Within r²SCAN+rVV10, the band of the C-H stretch of CH bonded to two C and Ru (5 modes per cell) at the reacting site before the step O-Ru(C5H5)* + HCOOH → O-Ru(O2CH)* + CpH (earlier: RuCp2 binds at O-H and loses Cp as CpH) on α-cristobalite SiO2(101) with 4.9 single silanols per nm² (1.6 nm² cell) (remark: such values missed their lab check in r2SCAN+rVV10) is found to have a harmonic wavenumber (intensity-weighted mean) of 3210 cm-1, an anharmonic wavenumber (Morse estimate) of 3084 cm-1 and a harmonic wavenumber with D in place of H of 2379 cm-1.

An osmium dopant on a hafnium site in monoclinic hafnium oxide (P21/c) (charge +3, spin 1/2, about C1 symmetry, nucleus: Os with 7 O at 1.83 to 2.16 Å, part of the defect and with the most spin) was studied in r²SCAN on HSE06 geometries, where its net spin on the atom (in its Voronoi cell) equals 0.625 electrons.

Within HSE06 ΔSCF on r²SCAN geometries, a Zn atom (with a share of the trapped electrons; neighbours O at 1.95, 2.23 and 2.27 Å; nearest metal Ga at 2.40 Å; 1.78 Å from the defect) at an O vacancy with one H 2.7 Å away (charge -1; as H on metal; the missing O was bonded to 1 Ga and 2 Zn; the metals nearest to the vacant site are Ga at 1.4 Å, Zn at 1.8 Å, Ga at 2.9 Å, Zn at 3.4 Å and Ga at 3.7 Å) in amorphous InGaZnO4 of low density (5.53 g/cm³) (remark: not checked against measurements; a learned potential made the glass; metals trap two of the electrons, and in HSE06 such forms are almost never as stable as charge +1; without the cell's charged background, about 0.2 eV higher per unit of positive charge) is found to have a core-level Zn 2p binding-energy shift (relative to its element's mean in the defect-free film) of -0.02 eV.

Within ωB97M-V/SMD//B3LYP-D4, the aqueous cleavage of the Si-Si bond of SiH(OH)-Si on an edge of a ten-atom silicon cage capped with H, as on a (100) face (a cluster model of silicon), by water (helped by H3PO4) (explicit solvation by 3 further H2O, 1 mol dm⁻³ etchant, by an associative mechanism) (remark: this method missed its lab check; in ωB97M-V/SMD it lies below a neighboring minimum, so is no barrier from that side) is found to have a Gibbs energy of the first transition state relative to the separated reactants (Si-O forms and 2 H transfers, 25 °C) of 85.6 kJ/mol.

Within PBEsol, the solute element Mg at the (111)-oriented free surface of copper (Fm-3m) (unreconstructed vicinal (557) surface, A-type steps, terrace width 12.4 Å, one Mg per 7.6 Å of step length, relative to Mg substituting for a surface Cu atom at the terrace center) (remark: not checked against measurements) is found to have a site energy (in place of a step-edge Cu atom) of -0.21 eV, a site energy (in place of a top-layer Cu atom at the step's foot) of 0.13 eV, a site energy (attached to the step as an adatom, with the extra Cu atom at the bulk's energy) of -0.14 eV and a site energy (as an adatom on the terrace, with the extra Cu atom at the bulk's energy) of 0.40 eV.

Within ωB97M-V//ωB97X-D3(BJ), the gas-phase abstraction W((CH3)3CN)2(N(CH3)2)2 + OH → W((CH3)3CN)2(CH3NCH2)(N(CH3)2) + H2O (remark: this method missed its lab check on transition metals' reaction enthalpies) is found to have a reaction enthalpy at 298 K of -115.3 kJ/mol, a Gibbs energy of reaction at 100 °C and 1 bar of -124.3 kJ/mol, a Gibbs energy of reaction at 200 °C and 1 bar of -126.7 kJ/mol, a Gibbs energy of reaction at 300 °C and 1 bar of -129.3 kJ/mol and a Gibbs energy of reaction at 400 °C and 1 bar of -131.9 kJ/mol.

A freestanding (100) thin film (t = 1.03 nm) of osmium monosilicide (Pm-3m) (conduction along [011] at 300 K, 7 layers of atoms, each face ending in silicon) was studied in PBEsol on rescaled r²SCAN geometries (remark: not checked against measurements; functionals differ widely on its moments), where its ballistic conductance per width equals 11.7 G₀/nm, its ballistic conductance per cross-sectional area equals 0.882 ×10¹⁵ S/m², its ratio to the bulk's ballistic conductance per area equals 1.88 and its ratio to the bulk's conductivity (at the same constant relaxation time) equals 0.830.

Within harmonic transition-state theory on optB88-vdW//rev-vdW-DF2, the reaction acac* → CH3C(CH)O* + CH3CO* on Co/Si-terminated CoSi2(110) (acac: acetylacetonate) (remark: the same calculation in rev-vdW-DF2 missed its lab check on barriers) is found to have a log10 of the forward rate constant in s⁻¹ (200 °C) of 7.6, a log10 of the forward rate constant in s⁻¹ (300 °C) of 8.6, a log10 of the forward rate constant in s⁻¹ (400 °C) of 9.4 and a log10 of the backward rate constant in s⁻¹ (300 °C, per site at unit coverages) of 6.8.